Calculated properties

Compound  Symmetry  System  Functional  Remark  Result  experimental value
Zr2Ta3Ir  P63/mmc  (10-10) surface, 4.8 Å film  MACE-MPA-0 (machine-learned potential)  -  surface energy σ 1.92 J/m2  -
(11-20)-oriented ordered Ba0.5Sr0.5Cl2 surface  R-3m, #166  7.5 Å film  r2SCAN meta-GGA  -  E_vac − E_VBM 6.24 eV  -
VNi2Al3  P4/mmm  (110) surface, 7.8 Å film  WC  -  density of states within about 0.2 eV of the Fermi energy 0.662 states/eV per atom  -
AlBr4  P-1, #2  chlorine on the bromine site (site 2 of 4), 4.17% Cl  SCAN0  -  computed largest spacing between adjacent energy levels near the Fermi level 4.471 eV; computed electronic gap between occupied and empty levels 4.471 eV  -
Sc5Ag4Cd  P4/mmm, #123  -  r2SCAN meta-GGA  -  density of states within about 0.4 eV of the Fermi energy 0.838 states/eV per atom  -
In6GaTe4Se3  Cm, #8  -  MS0  -  density of states within about 0.4 eV of the Fermi energy 0.389 states/eV per atom  -
SrCaZnP2  Cmc21  (100) surface, 8.2 Å film  HSE06 hybrid DFT  -  conduction band minimum below the vacuum level 2.59 eV  -
(100)-oriented SrCl4 surface  P-1, #2  20.3 Å film  r2SCAN meta-GGA  -  mean NN distance 2.508 Å; height difference between the highest and lowest nuclei in the film 19.34 Å; minimum atomic pair distance r_min 2.077 Å  -
InGa2As3  P-4m2, #115  neutral gallium-on-arsenic antisite defect (site 2 of 3), 24-atom cell, from the pure elements  PBEsol+D3  doubtful: it includes the strain energy of another functional's geometry  defect formation enthalpy ΔH_f 1.72 eV  -
(110)-oriented Ta3Nb4Mn surface  P4/mmm, #123  4.5 Å film  HISS  doubtful: the cells may be in different spin or electronic states, so their differences needn't come from the stated change  net spin moment 0.13 μB/atom  -
HfSc3Zn2Al6  R3m, #160  -  r2SCAN meta-GGA  -  density of states within about 0.4 eV of the Fermi energy 0.587 states/eV per atom; enthalpy of mixing ΔH_mix from the R-3m end members Sc2ZnAl3 and Hf2ZnAl3 12.58 meV atom⁻¹  -
LaIrAl  -  (010) film, about 8 Å thick (on the ordered crystal's own axes), with In for the outermost Al  r2SCAN meta-GGA  -  density of states within about 0.2 eV of the Fermi energy 0.727 states/eV per atom  -
6R-TaSe2  -  phosphorus on the selenium site (site 1 of 4), 1 in 16  HSE06+D3(BJ)  doubtful: the cells may differ in a second way, such as a distortion that only some of them made, so their differences needn't come from the stated change  density of states within about 0.4 eV of the Fermi energy 0.380 states/eV per atom  -
(10-10)-oriented Sc4PdNi3 surface  R-3m, #166  3.9 Å film  r2SCAN meta-GGA  -  work function Φ 2.85 eV  -
LiNbO3-type MgTiO3  R3c  Cr substituting for Ti, 1 in 8  MGGAC  doubtful  computed largest spacing between adjacent energy levels near the Fermi level 1.243 eV  undoped MgTiO3 (geikielite, R-3): band gap = 3.7 eV
(100)-oriented TaPd3 surface  Pmmn, #59  11.3 Å film  rMS-RPBEl  doubtful: it includes the strain energy of another functional's geometry  surface energy σ 1.82 J/m2  -
(11-20)-oriented CsGeSbBr6 surface  P312, #149  10.8 Å film  r2SCAN meta-GGA  -  E_vac − E_VBM 6.44 eV  -
(100)-oriented Ag3AsS4 surface  I-42m, #121  5.6 Å film  r2SCAN meta-GGA  -  surface energy σ 0.36 J/m2  -
In2Te5(I)  -  tin on the tellurium site (site 1 of 5), 10% Sn  r2SCAN+D3(BJ)  -  lattice constant a 4.335 Å; unit-cell parameter b 16.54 Å; cell parameter along the c axis 13.33 Å; average bond length at the dopant site (3 nearest neighbors) 3.068 Å; relative change in mean atomic volume -3.685 %  -
(100)-oriented Li2RaSiS4 surface  I-42m, #121  6.6 Å film  r2SCAN meta-GGA  -  E_vac − E_VBM 6.02 eV  -
Pt7In3  P-1  -  GGA-PBEsol  -  density of states within about 0.4 eV of the Fermi energy 0.537 states/eV per atom  -
Ga4B3As7  Cm, #8  lead on the gallium site (site 3 of 4), 1 in 12  r2SCAN meta-GGA  -  lattice constant a 6.539 Å; unit-cell parameter b 3.770 Å; cell parameter along the c axis 21.99 Å; average bond length at the dopant site (4 nearest neighbors) 2.626 Å; relative change in mean atomic volume 2.477 %  -
HfPdCuIn  F-43m, #216  -  PET-OMAD-S (machine-learned potential)  -  min. optical phonon freq. at Γ (imag. as negative) 110.2 cm-1  -
MgTiRh4Zn2  P4/mmm, #123  cadmium on the zinc site (site 1 of 2), 1 in 8  GGA-PBEsol  -  density of states within about 0.4 eV of the Fermi energy 0.442 states/eV per atom  -